PdZnAs (space group F-43m) was studied in r²SCAN, where its solar absorptance of a flat surface equals 42 %, its LSPR quality factor −ε′/ε″ (λ = 633 nm) equals 0.00, its reflectivity at 633 nm equals 40 %, its visible light transmittance of a film 10 nm thick equals 35 %, its ΔR between polarizations at 633 nm equals 0 points and its middle principal plasma frequency normalised by the highest equals 1.
Within r2SCAN+rVV10, KTlGe (space group P42/mmc) is found to have a solar absorptance of a flat surface of 32 %, a LSPR quality factor −ε′/ε″ (λ = 633 nm) of 3.68, a reflectivity at 633 nm of 68 %, a visible light transmittance of a film 10 nm thick of 58 % and a ΔR between polarizations at 633 nm of 72 points.
cubic CaLuPd2 (space group Fm-3m) was studied in r²SCAN, where its solar absorptance of a flat surface equals 31 %, its LSPR quality factor −ε′/ε″ (λ = 633 nm) equals 1.73, its reflectivity at 633 nm equals 75 %, its visible light transmittance of a film 10 nm thick equals 54 %, its ΔR between polarizations at 633 nm equals 0 points and its ⟨ε2^inter⟩ (λ = 800–2500 nm) equals 20.8.
cubic PtGaSi (space group F-43m) was studied in r²SCAN, where its solar absorptance of a flat surface equals 34 %, its LSPR quality factor −ε′/ε″ (λ = 532 nm) equals 0.20, its reflectivity at 532 nm equals 45 %, its visible light transmittance of a film 10 nm thick equals 43 % and its ΔR between polarizations at 532 nm equals 0 points.
Within r²SCAN, tetragonal BaPd2Sb2 (space group I4/mmm) is found to have a solar absorptance of a flat surface of 48 %, a LSPR quality factor −ε′/ε″ (λ = 633 nm) of 0.11, a reflectivity at 633 nm of 50 %, a visible light transmittance of a film 10 nm thick of 38 % and a ΔR between polarizations at 633 nm of 21 points.
Within r2SCAN+rVV10, monoclinic Sr3MgPt2 (space group P2_1/m) is found to have a solar absorptance of a flat surface of 44 % and a ⟨σ_abs⟩/V over the 400–700 nm band for a small sphere in H₂O of 29.4 μm² per μm³.
orthorhombic zirconium diantimonide (ZrSb2) (space group Pnma) was studied in r²SCAN, where its solar absorptance of a flat surface equals 47 %, its LSPR quality factor −ε′/ε″ (λ = 633 nm) equals 0.00 and its reflectivity at 633 nm equals 51 %.
Within r²SCAN, LiTi5N6 (space group C2/m) is found to have a solar absorptance of a flat surface of 48 %, a visible light transmittance of a film 200 nm thick of 1 % and a middle principal plasma frequency normalised by the highest of 0.78.
rhombohedral ordered Zr0.5Ti0.5N (space group R-3m) was studied in r²SCAN, where its solar absorptance of a flat surface equals 20 %, its LSPR quality factor −ε′/ε″ (λ = 633 nm) equals 3.84, its reflectivity at 633 nm equals 87 %, its ΔR between polarizations at 633 nm equals 2 points and its middle principal plasma frequency normalised by the highest equals 0.97.
cubic ordered SrMg0.75Hg0.25 (space group Im-3m) was studied in r²SCAN, where its solar absorptance of a flat surface equals 34 %, its LSPR quality factor −ε′/ε″ (λ = 555 nm) equals 0.47, its reflectivity at 555 nm equals 58 %, its visible light transmittance of a film 10 nm thick equals 37 % and its ΔR between polarizations at 555 nm equals 0 points.
rhombohedral HgTi2Si2N5 (space group R-3m) was studied in r2SCAN+rVV10, where its solar absorptance of a flat surface equals 49 %, its LSPR quality factor −ε′/ε″ (λ = 633 nm) equals 0.42 and its reflectivity at 633 nm equals 46 %.
rhombohedral Pd3Se8 (space group R-3) was studied in r²SCAN, where its solar absorptance of a flat surface equals 52 %, its visible light transmittance of a film 200 nm thick equals 0.0 %, its reflectivity at 633 nm equals 42 %, its LSPR quality factor −ε′/ε″ (λ = 633 nm) equals 0.00 and its ΔR between polarizations at 633 nm equals 17 points.
tetragonal Pd6AlSe2 (space group I4mm) was studied in r²SCAN, where its solar absorptance of a flat surface equals 37 %, its LSPR quality factor −ε′/ε″ (λ = 633 nm) equals 0.40, its reflectivity at 633 nm equals 66 %, its visible light transmittance of a film 10 nm thick equals 23 %, its ΔR between polarizations at 633 nm equals 0 points and its middle principal plasma frequency normalised by the highest equals 1.
orthorhombic LuIrGe (space group Pnma) was studied in r²SCAN, where its solar absorptance of a flat surface equals 53 %, its LSPR quality factor −ε′/ε″ (λ = 633 nm) equals 0.00, its reflectivity at 633 nm equals 43 % and its visible light transmittance of a film 10 nm thick equals 30 %.
tetragonal Li4ZrPt3Au2 (space group P4/mmm) was studied in r²SCAN, where its solar absorptance of a flat surface equals 34 %, its LSPR quality factor −ε′/ε″ (λ = 633 nm) equals 0.49, its reflectivity at 633 nm equals 61 %, its visible light transmittance of a film 10 nm thick equals 29 %, its ΔR between polarizations at 633 nm equals 14 points and its middle principal plasma frequency normalised by the highest equals 0.89.
cubic In3Te (space group Pm-3m) was studied in r2SCAN+rVV10, where its solar absorptance of a flat surface equals 33 %, its LSPR quality factor −ε′/ε″ (λ = 532 nm) equals 0.28, its reflectivity at 532 nm equals 62 % and its visible light transmittance of a film 10 nm thick equals 18 %.